## Ti2AlN [P63/mmc, No. 194], Pd_Al
RPBE on r2SCAN geometries results
remark: not checked against measurements
dissolution energy of Pd with elemental bulk Pd and Al as reference states: -0.02 eV

## Hf [P63/mmc, No. 194], Cl_i, most favorable position, Cl 6-fold coordinated by Hf, with respect to Cl in gaseous Cl2
RPBE on rescaled r2SCAN geometries results
remark: not checked against measurements
dissolution energy neglecting zero-point vibrations: -0.06 eV
ΔE_sol (with r2SCAN ZPE correction): -0.01 eV